{"formula": "baddeleyite-type hafnium oxide", "case": "Ba–Sr defect pair (BaHf–SrHf), q = -2, 3-fold coordinated O site, host O–Hf bond lengths 2.04–2.14 Å", "xc": "r2SCAN", "Bader charge of O (one atom 3.2 Å from the defect's centre, the lower in value of 2 sorts there) [e]": -1.35, "Bader charge of O (one atom 3.2 Å from the defect's centre, the higher in value of 2 sorts there) [e]": -1.28, "Bader charge of O (one atom 3.5 Å from the defect's centre) [e]": -1.29, "Bader charge of O (one atom 3.7 Å from the defect's centre) [e]": -1.34, "Bader charge of O (one atom 3.9 Å from the defect's centre) [e]": -1.35, "Bader charge of O (one atom 4.1 Å from the defect's centre) [e]": -1.34}
{"formula": "atomic H adsorbed on Al-terminated γ-TiAl(110) precovered with 15.3 Al per nm²", "case": "1.37 nm² cell", "xc": "optB88-vdW//rev-vdW-DF2", "remark": "the same calculation in rev-vdW-DF2 missed its lab check on clean surfaces", "formation energy (against H2(g)) [eV]": -0.39, "change in adsorption energy from the clean surface (positive if weaker) [eV]": 0.16}
{"formula": "monoclinic zirconia", "case": "C–Ge defect pair (CO–GeZr), q = -1, S = 1/2, 4-fold coordinated O site with a mean Zr–O distance of 2.21 Å, approximate C1 symmetry", "xc": "r²SCAN on HSE06 geometries", "remark": "this charge is never the stable one", "net spin on all the C atoms [electrons]": 0.72, "net spin on all the Ge atoms [electrons]": 0.00, "net spin on all the O atoms [electrons]": 0.18, "net spin on all the Zr atoms [electrons]": 0.10}
{"formula": "hexagonal lanthanum oxide", "case": "F–Si defect pair (FO–SiLa), defect charge +2, O site with coordination number 6, local symmetry Cs", "xc": "r2SCAN", "mean distance from Si to 4 O neighbours (for the defect's Si, 70-site cell, one k-point) [Å]": 1.658, "bond length F-La (the shortest at the defect, 70-site cell, one k-point) [Å]": 2.554, "net spin moment [μB]": 0}
{"formula": "Si(100)-2×1 with the dangling bond of every dimer atom saturated by one Cl", "case": "etch step (*Si)2(*SiCl)SiCl + HCl(g) → (*Si)(*SiCl)SiCl2 + *SiH (HCl breaking the Si-Si back bond; doped with P; P in place of a subsurface Si, two bonds from the site), 1.18 nm² supercell", "xc": "rev-vdW-DF2//r²SCAN+rVV10", "remark": "not checked against measurements; a state is metallic, and so sensitive to the k-mesh", "adsorption energy before reaction (negative if bound) [eV]": -0.11, "reaction energy (from the separated reactants to the product, at the best site found) [eV]": 0.08}
{"formula": "Rh(100) with subsurface interstitial H", "case": "adsorbate density 15.5 H nm⁻² (9/cell), lowest-energy position of the weakest-bound atom for depths from 2.15 to 4.3 Å, remaining adsorbates on the surface", "xc": "rev-vdW-DF2", "remark": "this method missed its lab check on pure metals", "energy relative to H on the surface [eV]": 0.57}
{"formula": "gaseous Sr(allyl)2", "case": "name: bis(allyl)strontium", "xc": "binary-encounter-Bethe (BEB) theory on Hartree-Fock orbitals with an ωB97M-V threshold", "remark": "this method missed its lab check", "peak total electron-impact ionization cross section [Å²]": 19.6}
{"formula": "a-In–Ga–Zn–O with cation ratio In:Ga:Zn = 3:1:2", "case": "O atom (bonded to 4 In; 3.12 Å from the defect) at an O vacancy holding two H (charge 0; as two H on metals; the missing O was bonded to 4 In; nearest metals In at 2.1 Å, In at 2.2 Å, In at 2.5 Å, In at 2.5 Å and Ga at 3.6 Å)", "xc": "LAK on r²SCAN geometries", "remark": "such values missed their lab check; a learned potential made the glass", "quadrupole coupling C_Q of ¹⁷O [MHz]": -1.47}
{"formula": "bare Co(0001) slab", "case": "C atom (bonded to 3 H and S) of intact adsorbed MeSO3H, coverage 1.19 × 10¹⁴ cm⁻²", "xc": "r²SCAN on r²SCAN+rVV10 geometries", "remark": "at best metastable, as a reacted form is lower", "Bader charge of C (ground state) [e]": -0.22, "Bader charge of C (with the core hole, counting its charge) [e]": -1.20, "adsorbate's gain of Bader electrons with the core hole (which overstates the charge transfer)": 0.35}
{"formula": "non-crystalline In-Zn oxide of metal composition In:Zn = 5:1", "case": "O atom (bonded to 4 In; 3.85 Å from the defect) at interstitial H (charge -1; as a hydroxyl; nearest metals Zn at 2.2 Å, In at 2.4 Å, In at 2.5 Å, In at 2.7 Å and In at 3.1 Å)", "xc": "HSE06 on r²SCAN geometries", "remark": "such values missed their lab check; a learned potential made the glass; the structure isn't a minimum in HSE06; it may ionize in a larger cell; metals trap two of the electrons, and in HSE06 such forms are almost never as stable as charge +1; includes a lasting rearrangement of the glass", "quadrupole coupling C_Q of ¹⁷O [MHz]": -2.92}
{"formula": "interstitial O near the interfaces of HfO2 on an interfacial SiO2 layer on Si(001)", "case": "0.6 Å into the Si from interface 1, the upper (001) face of Si against SiO2, bonded to 2 Si at charge 0", "xc": "HISS", "remark": "one site in one model; shallow levels aren't counted; the defect moves or rebonds away from this site", "stable charge across the gap of Si [e]": 0.00}
{"formula": "4H-silicon carbide", "case": "Sc–vacancy defect pair (ScSi–VSi), on two quasi-cubic Si lattice sites, total spin moment 2 μB in the -1 charge state and 3 μB in the -2 charge state, a metastable rather than ground state in the -2 charge state", "xc": "DD-r²SCAN", "remark": "the same atoms are lower as another defect; the spin is unsure; a lower electronic state was found; the pair isn't bound at some charges; the carrier changes its orbital on the way; one vibration describes it poorly; such barriers missed their lab check, and real ones can be far lower", "classical capture barrier from the configuration-coordinate curves (electron capture at charge -1) [eV]": 0.03}
{"formula": "the fourth transition state in the aqueous cleavage of the Si-N bond of Si(NH2)3-NH2 (a cluster model of silicon nitride) by acid hydrolysis with H3O⁺", "case": "6 further explicit waters, etchant at 1 mol/L, associative path; at this point: Si-N breaks", "xc": "B3LYP-D4/C-PCM", "Si-N distance (bond to the leaving group) [Å]": 3.068, "magnitude of the imaginary frequency [cm-1]": 59}
{"formula": "gas-phase dissociative ionization e⁻ + As(NH2)(OtBu)2 → As(NH2)(OtBu) + OtBu⁺ (rearranged) + 2 e⁻", "xc": "r²SCAN-D4//ωB97X-D3(BJ)", "remark": "not checked against measurements", "thermochemical threshold energy at 0 K [eV]": 8.99}
{"formula": "(0001)-oriented wurtzite Al0.67Sc0.33N between shorted (110)-oriented molybdenum electrodes", "case": "8 cation planes thick, ordered alloy with zigzag chains of the rarer cation, bcc Mo strained to fit the film, abrupt single-domain model, with Ru in place of the metal of the electrode's first plane at its top interface", "xc": "RPBE on r²SCAN+rVV10 geometries", "remark": "not checked against measurements; an electrode reconstructed; such voltages were far off in lab checks, mostly with the wrong sign", "built-in voltage (top electron barrier minus bottom, at zero displacement field) [V]": 0.22}
{"formula": "N2H4* → NH2NH* + H* step on the (211) facet of Ir precovered with 1.6 hfac per nm²", "case": "1.82 nm² cell, hfac: hexafluoroacetylacetonate", "xc": "r²SCAN+rVV10//rev-vdW-DF2", "remark": "the same calculation in rev-vdW-DF2 missed its lab check on clean surfaces' barriers; the clean surface's cell may differ in width", "energy of the transition state less that on the clean surface, both relative to the gas [eV]": -0.31}
{"formula": "near-interfacial oxygen vacancy in the SiO2/Si(111) system", "case": "2.4 Å into the amorphous SiO2 from interface 1, site bonded to 2 Si, EF at the VBM of Si, vs. O2 molecules", "xc": "r2SCAN", "remark": "one site in one model; its rebonding leaves an atom further out short of a bond; not checked against measurements", "formation energy (charge +2) [eV]": 6.62}
{"formula": "CO adsorbed on the clean NiO(100) surface", "case": "molecular adsorbate, areal density 0.73 nm⁻²", "xc": "HSE06-D3//r²SCAN+rVV10", "remark": "not checked against measurements; no Hubbard U", "adsorption energy (negative if bound) [eV]": -0.52}
{"formula": "dissociation of adsorbed AlCl2I into AlCl2* and I* on Al-terminated Ni2Al3(10-11)", "xc": "rev-vdW-DF2", "remark": "this method missed its lab check", "activation barrier from the adsorbed reactant [eV]": 0.27, "energy of the transition state relative to the gas-phase reactant [eV]": -2.44}
{"formula": "HfZrO4", "sg": "Pc", "case": "Ta on Hf's site, net spin 2 μB at charge -1 and 1 μB at charge -2", "xc": "HSE06", "remark": "one charge is never the lowest (negative U)", "transition level above valence band (-1/-2) [eV]": 5.24, "transition level below conduction band (-1/-2) [eV]": 0.37}
{"formula": "one additional O atom incorporated in an amorphous Ni55W45 matrix", "case": "single cell, most stable site, neighbours W 2.06, 2.19, 2.21, 2.23, 2.46 Å", "xc": "r2SCAN", "remark": "a most stable site has a host atom moved to another place, and a lower one may have been missed; a learned potential made the glass", "Bader charge of O [e]": -1.21, "rough partial volume of O [Å³]": 3.3, "largest displacement of a host atom (one of Ni) [Å]": 3.26}
{"formula": "H3PO4-aided aqueous hydrolysis of Si-O in Si(CH2SiH3)(OH)2-OSiH3, a cluster model of a low-κ film or a silane monolayer", "case": "explicit solvation by 3 further H2O, 1 mol dm⁻³ etchant, by an associative mechanism", "xc": "ωB97M-V/C-PCM//B3LYP-D4", "remark": "this method missed its lab check; in ωB97M-V/SMD it lies below a neighboring minimum, so is no barrier from that side", "Gibbs energy of the first transition state relative to the separated reactants (Si-O forms and 3 H transfers, 25 °C) [kJ/mol]": 103.4, "Gibbs energy of the second transition state relative to the separated reactants (Si-O breaks and H transfer, 25 °C) [kJ/mol]": 85.9}
{"formula": "wurtzite aluminum nitride", "sg": "P6_3mc", "case": "Hf–Sc defect pair (HfAl–ScAl), charge -1, spin 1, about Cs symmetry, nucleus: Al with 4 N at 1.80 to 1.91 Å, 3.2 Å from the atom with the most spin, mean of 2 alike", "xc": "r²SCAN on HSE06 geometries", "remark": "the isotropic part lacks core polarization", "isotropic ²⁷Al hyperfine coupling a [MHz]": 14.2, "axial ²⁷Al hyperfine coupling b (A∥ = a + 2b) [MHz]": 0.81}
{"formula": "non-crystalline Ga-Zn oxide of metal composition Ga:Zn = 1:5", "case": "H atom (of a hydroxyl; nearest O at 1.017 and 1.50 Å; its O has Zn at 2.02 Å (which has 4 O), Zn at 2.06 Å (4 O), Zn at 2.07 Å (2 O)) at interstitial H (charge -1; as a hydroxyl; nearest metals Zn at 2.5 Å, Zn at 2.5 Å, Zn at 2.6 Å, Zn at 2.6 Å and Zn at 2.9 Å)", "xc": "r2SCAN", "remark": "such values missed their lab check, which had only other elements; a learned potential made the glass; it may ionize in a larger cell; metals trap two of the electrons, and in HSE06 such forms are almost never as stable as charge +1; includes a lasting rearrangement of the glass", "quadrupole coupling C_Q of ²H [MHz]": 0.156, "field-gradient asymmetry η": 0.04}
{"formula": "hydroxylated wurtzite ZnO(0001), with 5.6 bridging OH per nm²", "case": "Hf atom (bonded to 4 Cl, and to O of the surface) of intact adsorbed HfCl4, coverage 0.92 per nm²", "xc": "r²SCAN ΔSCF on r²SCAN+rVV10 geometries", "remark": "its lab check passed, but had no case like this; the slab has an unscreened polarization field; the slab's own field lowers the top's lines by roughly 0.2 eV against the substrate's; its calibration, in a metal, may not carry over; a bond of the surface opens; less sure, as electrons probably drifted into a level that the hole pulls down; less sure for a transition metal in a compound", "core-level Hf 4f7/2 binding energy (from the vacuum level of the adsorbate-free surface, calibrated to one measured line) [eV]": 20.20}
{"formula": "the fourth transition state in the aqueous cleavage of the Si-N bond of SiF3-NHCH3 (a cluster model of SiCN) by HF", "case": "3 further explicit waters, etchant at 1 mol/L, associative path; at this point: Si-N breaks and 3 H transfers", "xc": "B3LYP-D4/C-PCM", "Si-N distance (bond to the leaving group) [Å]": 2.816, "magnitude of the imaginary frequency [cm-1]": 157}
{"formula": "reaction Cu(hfac)2(g) + 5/2 [AlH(CH3)2]3(g) → CuAl(s) + Al(hfac)(CH3)2(g) + 11/2 AlH2(CH3)(g) + 7/2 CH3CCH(g) + 2 CO(g) + 6 HF(g)", "case": "hfac: hexafluoroacetylacetonate", "xc": "optB88-vdW//rev-vdW-DF2", "remark": "this method missed its lab check, putting depositions too far uphill", "electronic reaction energy [eV]": 12.63, "reaction free energy with each gas at 1 bar (200 °C) [eV]": 0.84, "reaction free energy with each gas at 1 bar (300 °C) [eV]": -1.34, "reaction free energy with each gas at 1 bar (400 °C) [eV]": -3.50}
{"formula": "bare W(110)", "case": "surface W atom (bonded to H and 10 W, and to C and Ga of the adsorbate; 0.1 Å above the adsorbate-free surface's top heavy atom; one of 3 alike) beside intact adsorbed GaEt3, coverage 0.88 per nm²", "xc": "r²SCAN+rVV10", "remark": "at best metastable, as a reacted form is lower", "bond length W-H [Å]": 2.06, "shortest bond length W-W [Å]": 2.73, "longest bond length W-W [Å]": 3.20, "bond length W-C (to the adsorbate) [Å]": 2.59, "bond length W-Ga (to the adsorbate) [Å]": 2.69}
{"formula": "transition state of the gas-phase oxidative addition IrCp + NH3 → IrH(NH2)Cp", "case": "triplet channel", "xc": "ωB97X-D3(BJ)", "N-H distance (breaking bond) [Å]": 1.41, "N-H Mayer bond order (breaking bond)": 0.40, "Ir-N distance (forming bond) [Å]": 2.02, "Ir-N Mayer bond order (forming bond)": 0.72, "Ir-H distance (forming bond) [Å]": 1.68, "Ir-H Mayer bond order (forming bond)": 0.60}
{"formula": "pristine (0001) facet of β-phase Si3N4", "case": "O atom (bonded to C, and to Si of the surface; O-C 1.34 Å, O-surface Si 1.65 Å) of intact adsorbed dicobalt hexacarbonyl tert-butylacetylene, coverage 0.67 × 10¹⁴ cm⁻²", "xc": "HSE06 ΔSCF on r²SCAN+rVV10 geometries", "remark": "not checked against measurements; the surface is metastable, as it has a lower form; partly dissociated, with a bond stretched by over 18%; at best metastable, as a reacted form is lower; a bond of the surface opens", "core-level O 1s binding-energy shift (relative to O bonded to C in gaseous CCTBA) [eV]": -1.09}
{"formula": "CuCl* → Cu* + Cl*, θ-CuAl2(001), Al-terminated, 5.5 Cu·nm⁻² pre-adsorbed", "case": "1.46 nm² surface supercell", "xc": "harmonic transition-state theory on rev-vdW-DF2", "remark": "this method missed its lab check on clean surfaces' barriers; an adsorbed state may be short-lived; the layer has a lower arrangement that the search missed; the surface itself rearranges; the layer rearranges into a lower form than its reference; a lower path, on which other bonds change too, may exist", "log10 of the forward rate constant in s⁻¹ (200 °C)": 9.9, "log10 of the forward rate constant in s⁻¹ (300 °C)": 10.4, "log10 of the forward rate constant in s⁻¹ (400 °C)": 10.7}
{"formula": "SiMe3(NMe2) adsorbed on Ge(111), with one H on each top Ge atom", "case": "molecular adsorbate, areal density 0.80 nm⁻²", "xc": "r²SCAN+rVV10", "remark": "not checked against measurements", "adsorption energy (negative if bound) [eV]": -0.41}